Calculated properties

| Formula | Functional | d<sub>TS</sub>(Si-C), breaking bond [Å] | Magnitude of the TS imaginary frequency with the slab atoms held fixed [cm-1] | Q<sub>ads</sub>^TS (Bader, net) [e] | E<sub>ZPE</sub>(TS) − E<sub>ZPE</sub>(IS) [eV] |
|---|---|---|---|---|---|
| the reaction cyclo[CH(SiI)CHCHCHCH]* → (Cp)* + SiI* on Co/Si-terminated CoSi2(110) | rev-vdW-DF2 | 2.67 | 103 | -0.49 | -0.05 |